Computed values

[HSE06 ΔSCF on r2SCAN geometries] InGaZnO4 (amorphous), Zn atom (neighbours O at 1.90, 1.93, 1.98 and 2.03 Å; nearest metal Ga at 2.99 Å; 2.45 Å from the defect) at interstitial H (charge +1; as a hydroxyl; nearest metals Ga at 2.3 Å, Zn at 2.5 Å, Zn at 2.5 Å, In at 2.6 Å and Zn at 2.7 Å) (remark: not checked against measurements; a learned potential made the glass; without the cell's charged background, about 0.2 eV higher per unit of positive charge): Zn 2p binding energy relative to the average for zinc in the defect-free film = 0.05 eV
[LAK ΔSCF on r2SCAN geometries] amorphous InGaZnO_x (In/Ga/Zn molar ratio 5/1/6), Zn atom (neighbours O at 1.95, 1.99, 2.01 and 2.06 Å; H at 1.86 Å; nearest metal Zn at 2.85 Å; 1.86 Å from the defect) at interstitial H (charge -1; as H on metal; nearest metals Zn at 1.9 Å, In at 2.0 Å, In at 2.2 Å, Zn at 3.2 Å and Ga at 3.3 Å) (remark: not checked against measurements; a learned potential made the glass; usually not the lowest form at this charge; without the cell's charged background, about 0.2 eV higher per unit of positive charge): Zn 2p binding energy relative to the average for zinc in the defect-free film = -0.21 eV
[HSE06 ΔSCF on r2SCAN geometries] wurtzite OZn (space group P6_3mc), N interstitial defect (N_i), charge +3, atom: Zn with 4 O at 1.84 to 2.16 Å and 1 Zn at 2.75 Å, 2.6 Å from the defect (remark: such values missed their lab check, which had only other elements; metastable, as the same atoms form a lower defect): Zn 2p binding energy shift with respect to the pristine bulk = 2.51 eV
[PBEsol ΔSCF on HSE06 geometries] bilayer of a-HfO2 on top of a-In3GaZn2O8, Zn atom (bonded to 3 O at 1.87 to 2.06 Å and 1 N at 1.94 Å; bonded to the added N; 1.3 Å into the amorphous In3GaZn2O8 from the interface) at N on O's site with added H (charge +2; 1.6 Å into the amorphous In3GaZn2O8 from the interface) in a stack (remark: atoms' shifts narrowly missed their lab check; one small model of the interface; includes a wider rearrangement of the stack; a lower structure may be missing): ΔE_B(Zn 2p) referenced to the average line position inside the a-In3GaZn2O8 layer without the defect = -0.13 eV, initial-state (IS) core-level shift ΔE_IS of Zn 2p, with the mean binding energy inside the defect-free amorphous In3GaZn2O8 taken as zero = 0.05 eV, screening contribution to the Zn 2p binding-energy shift with respect to the average inside the a-In3GaZn2O8 without the defect = -0.18 eV
[LAK ΔSCF on r2SCAN geometries] amorphous In-Ga-Zn oxide (In:Ga:Zn = 1:3:6), Zn atom (neighbours O at 1.88, 1.89 and 1.92 Å; nearest metal Ga at 3.00 Å; 2.76 Å from the defect) at an O vacancy (charge +2; the missing O was bonded to 1 In and 3 Zn; nearest metals Zn at 2.2 Å, In at 2.4 Å, Zn at 2.8 Å, Ga at 3.0 Å and Zn at 3.0 Å) (remark: not checked against measurements; a learned potential made the glass; without the cell's charged background, about 0.2 eV higher per unit of positive charge): Zn 2p binding energy relative to the average for zinc in the defect-free film = 0.54 eV
[HSE06 ΔSCF on r2SCAN geometries] amorphous InGaZnO_x (In/Ga/Zn molar ratio 2/1/1), Zn atom (with a share of the trapped electrons; neighbours O at 2.02, 2.10 and 2.18 Å; nearest metal Zn at 2.57 Å; 1.58 Å from the defect) at an O vacancy (charge 0; the missing O was bonded to 2 In and 2 Zn; nearest metals Zn at 1.6 Å, Zn at 1.9 Å, In at 2.1 Å, In at 2.5 Å and Ga at 3.4 Å) (remark: not checked against measurements; a learned potential made the glass): Zn 2p binding energy relative to the average for zinc in the defect-free film = 0.18 eV
[r2SCAN ΔSCF] amorphous InGaZnO_x (In/Ga/Zn molar ratio 1/1/4), nearest metal to an H on metal at an O vacancy holding two H (charge 0) (remark: not checked against measurements; a learned potential made the glass; some sites include a lasting rearrangement of the glass): Zn 2p core-level shift (CLS) averaged over 5 Zn sites and referenced to the mean Zn binding energy in the defect-free film = 0.20 eV, Zn 2p XPS binding-energy shift from the element's average in the defect-free film (lowest of 5 sites occupied by Zn) = -0.18 eV, Zn 2p core-level binding energy shift relative to the Zn average in the defect-free film (maximum over 5 sites where the atom is Zn) = 0.48 eV, 1σ scatter in ΔE_B(Zn 2p) over 5 sites where the atom is Zn = 0.28 eV
[r2SCAN ΔSCF] amorphous gallium zinc oxide with an atomic Ga:Zn ratio of 1:5, Zn atom (neighbours O at 1.84, 1.90 and 1.92 Å; nearest metal Zn at 2.97 Å), quenched sample no. 2, free of defects (remark: not checked against measurements; a learned potential made the glass): Zn 2p binding energy relative to the average for zinc in the defect-free film = 0.44 eV
[PBEsol ΔSCF on r2SCAN geometries] diamond cubic Si, pair made of a H interstitial defect and a substitutional Zn atom (H_i–Zn_Si), charge -1, atom: Zn with 1 H at 1.72 Å and 3 Si at 2.31 to 2.34 Å, part of the defect (remark: such values missed their lab check, which had only other elements; one k-point can split like atoms by about 0.3 eV): Zn 2p core-level shift with respect to Zn_Si in the -2 charge state = 0.69 eV
[LAK ΔSCF on r2SCAN geometries] amorphous In-Zn oxide (In:Zn = 1:1), Zn atom (neighbours O at 1.96, 1.98 and 2.15 Å; H at 1.61 Å; nearest metal Zn at 2.89 Å; 1.61 Å from the defect) at an O vacancy holding two H (charge 0; as two H on metals; the missing O was bonded to 2 In and 1 Zn; nearest metals Zn at 1.9 Å, In at 2.0 Å, In at 2.1 Å, In at 3.1 Å and In at 3.4 Å) (remark: not checked against measurements; a learned potential made the glass; includes a lasting rearrangement of the glass): Zn 2p binding energy relative to the average for zinc in the defect-free film = 0.34 eV
[r2SCAN ΔSCF] amorphous gallium zinc oxide with an atomic Ga:Zn ratio of 1:1, Zn atom (neighbours O at 1.92, 1.96, 2.00 and 2.16 Å; nearest metal Ga at 2.84 Å), quenched sample no. 1, free of defects (remark: not checked against measurements; a learned potential made the glass): Zn 2p binding energy relative to the average for zinc in the defect-free film = 0.32 eV
[HSE06 ΔSCF on r2SCAN geometries] amorphous In-Ga-Zn oxide (In:Ga:Zn = 1:1:2), metal with a share of the trapped electrons at an O vacancy (charge 0) (remark: not checked against measurements; a learned potential made the glass; some sites may ionize in a larger cell; most sites include a lasting rearrangement of the glass): Zn 2p core-level shift (CLS) averaged over 5 Zn sites and referenced to the mean Zn binding energy in the defect-free film = -0.19 eV, Zn 2p XPS binding-energy shift from the element's average in the defect-free film (lowest of 5 sites occupied by Zn) = -0.50 eV, Zn 2p core-level binding energy shift relative to the Zn average in the defect-free film (maximum over 5 sites where the atom is Zn) = 0.23 eV, 1σ scatter in ΔE_B(Zn 2p) over 5 sites where the atom is Zn = 0.33 eV
[r2SCAN ΔSCF on HSE06 geometries] bilayer of a-Al2O3 on top of a-In3GaZn2O8, Zn atom (bonded to 4 O at 1.93 to 2.03 Å; 2.4 Å from the defect's centre; 1.9 Å into the amorphous In3GaZn2O8 from the interface) at an O vacancy with added 2 H (charge +4; 2.0 Å into the amorphous In3GaZn2O8 from the interface) in a stack (remark: atoms' shifts narrowly missed their lab check; one small model of the interface; includes a wider rearrangement of the stack; the passivant doesn't stay bonded at the defect): ΔE_B(Zn 2p) referenced to the average line position inside the a-In3GaZn2O8 layer without the defect = 1.22 eV
[HSE06 ΔSCF on r2SCAN geometries] amorphous In-Zn oxide (In:Zn = 1:3), Zn atom (neighbours O at 1.93, 2.00, 2.03 and 2.08 Å; nearest metal Zn at 2.78 Å; 2.78 Å from the defect) at interstitial H (charge +1; as a hydroxyl; nearest metals Zn at 2.3 Å, In at 2.5 Å, Zn at 2.7 Å, Zn at 2.7 Å and Zn at 2.8 Å) (remark: not checked against measurements; a learned potential made the glass; includes a lasting rearrangement of the glass; without the cell's charged background, about 0.2 eV higher per unit of positive charge): Zn 2p binding energy relative to the average for zinc in the defect-free film = -0.12 eV
[HSE06 ΔSCF on r2SCAN geometries] amorphous indium zinc oxide with an atomic In:Zn ratio of 5:1, Zn atom (neighbours O at 1.96, 2.02 and 2.08 Å; H at 1.68 Å; nearest metal Zn at 2.79 Å; 1.68 Å from the defect) at an O vacancy holding one H (charge +1; as H on metal; the missing O was bonded to 4 In and 1 Zn; nearest metals Zn at 1.9 Å, In at 2.4 Å, In at 2.6 Å, In at 2.8 Å and In at 2.8 Å) (remark: not checked against measurements; a learned potential made the glass; without the cell's charged background, about 0.2 eV higher per unit of positive charge): Zn 2p binding energy relative to the average for zinc in the defect-free film = 0.51 eV
[r2SCAN ΔSCF] amorphous InGaZnO_x (In/Ga/Zn molar ratio 1/2/1), Zn atom (neighbours O at 1.87, 1.92, 2.08 and 2.44 Å; nearest metal Ga at 3.10 Å; 2.49 Å from the defect) at an O vacancy (charge +2; the missing O was bonded to 1 In, 2 Ga and 1 Zn; nearest metals Ga at 2.4 Å, Zn at 2.5 Å, In at 2.5 Å, Ga at 2.8 Å and Ga at 3.6 Å) (remark: not checked against measurements; a learned potential made the glass; without the cell's charged background, about 0.2 eV higher per unit of positive charge): Zn 2p binding energy relative to the average for zinc in the defect-free film = 0.70 eV
[LAK ΔSCF on r2SCAN geometries] amorphous In-Zn oxide (In:Zn = 1:5), Zn atom (with a share of the trapped electrons; neighbours O at 1.95 and 2.03 Å; H at 1.78 Å; nearest metal Zn at 2.42 Å; 1.78 Å from the defect) at an O vacancy holding one H (charge -1; as H on metal; the missing O was bonded to 4 Zn; nearest metals Zn at 1.8 Å, Zn at 1.9 Å, Zn at 2.2 Å, Zn at 2.8 Å and Zn at 3.4 Å) (remark: not checked against measurements; a learned potential made the glass; it may ionize in a larger cell; metals trap two of the electrons, and in HSE06 such forms are almost never as stable as charge +1; without the cell's charged background, about 0.2 eV higher per unit of positive charge): Zn 2p binding energy relative to the average for zinc in the defect-free film = 0.56 eV
[LAK ΔSCF on r2SCAN geometries] amorphous InGaZnO_x (In/Ga/Zn molar ratio 5/1/3), Zn atom (neighbours O at 1.88, 1.97, 1.98 and 2.17 Å; nearest metal In at 2.90 Å; 3.97 Å from the defect) at interstitial H (charge +1; as a hydroxyl; nearest metals In at 2.5 Å, In at 2.5 Å, In at 3.0 Å, In at 3.0 Å and In at 3.0 Å) (remark: not checked against measurements; a learned potential made the glass; without the cell's charged background, about 0.2 eV higher per unit of positive charge): Zn 2p binding energy relative to the average for zinc in the defect-free film = 0.21 eV
[r2SCAN ΔSCF] amorphous InGaZnO_x (In/Ga/Zn molar ratio 2/1/3), Zn atom (with a share of the trapped electrons; neighbours O at 1.94 and 2.10 Å; nearest metal Zn at 2.59 Å; 2.65 Å from the defect) at interstitial H (charge -1; as a hydroxyl; nearest metals Zn at 2.5 Å, Zn at 2.6 Å, In at 2.7 Å, In at 2.9 Å and Zn at 2.9 Å) (remark: not checked against measurements; a learned potential made the glass; it may ionize in a larger cell; metals trap two of the electrons, and in HSE06 such forms are almost never as stable as charge +1; without the cell's charged background, about 0.2 eV higher per unit of positive charge): Zn 2p binding energy relative to the average for zinc in the defect-free film = -0.13 eV